Task: estimate the r2SCAN+rVV10 result for clean anatase TiO2(101) with adsorbed MoO2Cl2 (coverage 0.86 per nm², intact) (remark: partly dissociated, with a bond stretched by over 18%).
Answer: deformation energy of the surface 1.67 eV, deformation energy of the adsorbate 2.22 eV, interaction energy of the deformed adsorbate and surface -5.58 eV, nonlocal dispersion term of the adsorption energy -0.45 eV, zero-point energy change on adsorption 0.03 eV and highest harmonic wavenumber of the adsorbate 1033 cm-1

Q: What does collision-limit rate theory on PW6B95-D3(BJ)//ωB97X-D3(BJ) give for the ligand-exchange pathway from ZnCl2 + BH3 to ZnHCl + BH2Cl in the gas phase (remark: not checked against measurements; no saddle was found, and the real rate may be far lower)?
A: The log10 of an upper bound on the rate constant in cm³ molecule⁻¹ s⁻¹ (100 °C, high-pressure limit) is -9.9, the log10 of an upper bound on the rate constant in cm³ molecule⁻¹ s⁻¹ (200 °C, high-pressure limit) is -9.6, the log10 of an upper bound on the rate constant in cm³ molecule⁻¹ s⁻¹ (300 °C, high-pressure limit) is -9.5 and the log10 of an upper bound on the rate constant in cm³ molecule⁻¹ s⁻¹ (400 °C, high-pressure limit) is -9.4.

Task: estimate the B2GP-PLYP-D3(BJ)//ωB97X-D3(BJ) result for the gas-phase electron-impact dissociative ionization ZnCl(NC4H8) + e⁻ → NC4H8⁺ (rearranged) + ZnCl + 2e⁻ (ligand: pyrrolidino) (remark: not checked against measurements).
Answer: thermochemical threshold energy at 0 K 8.02 eV

Task: estimate the r2SCAN+rVV10 result for the antipolar Pbca phase of Hf0.5Zr0.5O2 with Sc substituted on 6.25% of the cation sites and 1.56% of the O sites vacant for charge compensation (clamped to the polar phase's (001) plane at 0% biaxial strain, in its own lowest orientation, one quasi-random Hf15Zr15Sc2O63 cell).
Answer: mean Bader charge of Sc 2.11 e, mean Bader charge of Hf 2.73 e, mean Bader charge of Zr 2.69 e and mean Bader charge of O -1.36 e

Task: estimate the optB88-vdW//rev-vdW-DF2 result for the reaction CH3CH(CH3)OH* → CH3CH(CH3)O* + H* on Ir(111) (remark: not checked against measurements).
Answer: reaction energy (each species adsorbed separately) 0.05 eV

Q: What does HSE06 on r2SCAN geometries give for a Ga atom (bonded to 4 O; 3.69 Å from the defect) at an O vacancy holding one H (charge -1; as H on metal; the missing O was bonded to 2 In and 1 Ga; nearest metals In at 1.8 Å, In at 2.1 Å, Ga at 2.1 Å, In at 3.7 Å and Ga at 3.7 Å) in a-InGaO (In:Ga = 1:1) (remark: such values missed their lab check; a learned potential made the glass; metals trap two of the electrons, and in HSE06 such forms are almost never as stable as charge +1; the sign means little, as η is near 1)?
A: The quadrupole coupling C_Q of ⁷¹Ga is -4.6 MHz.

Q: What does DFT-LDA give for sphalerite-structure GaN:In (8.33 at.% of cations) (stress-free, one quasi-random Ga44In4N48 cell) (remark: not checked against measurements)?
A: The energy relative to the wurtzite phase is 10.8 meV per formula unit.

Q: What does r2SCAN+rVV10 give for one NO molecule in a-SiN:H ([H] = 20 at.%, cell composition Si44N62H26) (at one cell's lowest site, centred 2.8 Å from the nearest atom of the undisturbed glass, closest contact N to H 2.39 Å) (remark: not checked against measurements; the glass is a bond-switching model; the search can miss sites where the gas takes an electron or reacts)?
A: The solution energy (from the free gas, negative if bound) is -0.46 eV and the zero-point correction to the solution energy is 0.02 eV.

Task: estimate the HISS result for Ga on As's site in CuAu-I ordered InGaAs2 [P-4m2] (net spin 0 μB at charge 0 and 1 μB at charge -1) (remark: such values missed their lab check).
Answer: vertical photoionization energy (electron release from charge -1) 0.50 eV and vertical emission energy if radiative (hole capture at charge -1) 0.44 eV

Task: estimate the PBE0-D3(BJ)//ωB97X-D3(BJ) result for the gas-phase dissociative ionization e⁻ + Bi(NMe2)3 → Bi(NMe2)2 + NMe2⁺ + 2 e⁻ (remark: not checked against measurements; a ground state's spin is unsure; the ion is taken intact, though it has a lower isomer).
Answer: thermochemical threshold energy at 0 K 10.53 eV

Q: What does r2SCAN+rVV10 give for a surface O atom (bonded to 3 Al, and to Zr of the adsorbate; 0.1 Å below the adsorbate-free surface's top heavy atom; one of 2 alike) beside intact adsorbed ZrCp(NMe2)3 on pristine α-Al2O3(0001) (coverage 0.73 per nm²) (remark: partly dissociated, with a bond stretched by over 18%; at best metastable, as a reacted form is lower)?
A: The shortest bond length O-Al is 1.77 Å, the longest bond length O-Al is 1.93 Å and the bond length O-Zr (to the adsorbate) is 2.72 Å.

Task: estimate the r2SCAN with semicore states result for a Zn atom (bonded to 4 O at 1.91 to 2.03 Å) in amorphous In-Ga-Zn-O (In:Ga:Zn = 1:1:2) (defect-free, quenched sample 3) (remark: such values missed their lab check; a learned potential made the glass).
Answer: quadrupole coupling C_Q of ⁶⁷Zn 15.1 MHz